Simulation summary

PBEsol+SOC predicts that Mn2CoMg (space group F-43m) (remark: not the ground state) has a density of electronic states g(E) within roughly 0.2 eV on either side of the Fermi level of 1.026 states/eV per atom, a largest single-site spin moment (m_max) of 3.402 μ_B and a maximum absolute site-resolved orbital moment m_orb of 0.073 μ_B. HSE06+D3(BJ) predicts that ZrTaSnS6 (space group Cm) ((001) plane strained biaxially by +0.5%) has a density of electronic states g(E) within roughly 0.2 eV on either side of the Fermi level of 0.166 states/eV per atom. Experiment gives NpAl2 (Fd-3m) an ordered moment of 1.5 μB (cubic Laves phase (MgCu2 type), for Np, neutron diffraction or Mössbauer). HSEsol gives NpAl2 (space group Fd-3m) a density of electronic states g(E) within roughly 0.2 eV on either side of the Fermi level of 0.417 states/eV per atom, an electron spin polarization in an energy window around E_F of 6.91 % and a largest single-site spin moment (m_max) of 3.861 μ_B. vdW-DF2 gives CaHgAs (space group P63mc) (on the lattice of CaAuAs) a density of electronic states g(E) within roughly 0.2 eV on either side of the Fermi level of 0.375 states/eV per atom. GGA-PBEsol gives MgCd2Cu2O5 (space group Cm) (remark: not the ground state) a density of electronic states g(E) within roughly 0.2 eV on either side of the Fermi level of 0.325 states/eV per atom, an electron spin polarization in an energy window around E_F of -35.34 % and a largest single-site spin moment (m_max) of 0.533 μ_B. OFR2 gives Pt3Al5 (space group Cmmm) a density of electronic states g(E) within roughly 0.2 eV on either side of the Fermi level of 0.256 states/eV per atom. rev-vdW-DF2 gives Zr3SSe3Te2 (space group P3m1) ((0001) plane strained biaxially by -1.2%) a density of electronic states g(E) within roughly 0.2 eV on either side of the Fermi level of 0.265 states/eV per atom, an E_strained − E_unstrained of 2.660 meV/atom and an average in-plane stress (tensile positive) of -1.197 GPa. GGA-PBEsol predicts that nickel trialuminide (NiAl3) (space group Pmmm) (+1.6% (001) biaxial strain, out-of-plane dimension fixed) has a density of electronic states g(E) within roughly 0.2 eV on either side of the Fermi level of 0.408 states/eV per atom, a ⟨v_F⟩ of 7.654 10⁵ m/s, an E_strained − E_unstrained of 5.578 meV/atom and an average in-plane stress (tensile positive) of 3.793 GPa. GGA-PBEsol predicts that MoSnPtTe6 (space group Cm) has a density of electronic states g(E) within roughly 0.2 eV on either side of the Fermi level of 0.620 states/eV per atom. GAM predicts that HfAu4Cd (space group C2/m) (constrained to the HfAu4Zn lattice) has a density of electronic states g(E) within roughly 0.2 eV on either side of the Fermi level of 0.349 states/eV per atom. SCAN predicts that Ni7GeAs2 (space group I4/mmm) has a density of electronic states g(E) within roughly 0.2 eV on either side of the Fermi level of 0.407 states/eV per atom. GGA-PBEsol gives Lu2ZnNi2 (space group Immm) a density of electronic states g(E) within roughly 0.2 eV on either side of the Fermi level of 0.584 states/eV per atom. SCAN gives NbO (space group Pm-3m) (+2.25% shear strain between [001] and [110]) a density of electronic states g(E) within roughly 0.2 eV on either side of the Fermi level of 0.327 states/eV per atom, an E_strained − E_unstrained of 2.279 meV/atom and a τ_shear of 2.642 GPa. r²SCAN predicts that Y4Co3Pt (space group P4/mmm) has a density of electronic states g(E) within roughly 0.2 eV on either side of the Fermi level of 0.445 states/eV per atom, an electron spin polarization in an energy window around E_F of 22.96 % and a largest single-site spin moment (m_max) of 1.517 μ_B. HSE predicts that TiRh (space group P4/mmm) has a density of electronic states g(E) within roughly 0.2 eV on either side of the Fermi level of 0.883 states/eV per atom, a ⟨v_F⟩ of 4.308 10⁵ m/s, a modulus of rigidity (Hill average) of 53.66 GPa, a polycrystalline Young's modulus (Hill) of 148.6 GPa, a c11 of 330.1 GPa and a c12 of 143.4 GPa. GGA-PBEsol gives FeRu4In5 (space group P4/mmm) (at 5 GPa) a density of electronic states g(E) within roughly 0.2 eV on either side of the Fermi level of 1.098 states/eV per atom, an electron spin polarization in an energy window around E_F of -27.01 % and a largest single-site spin moment (m_max) of 2.046 μ_B.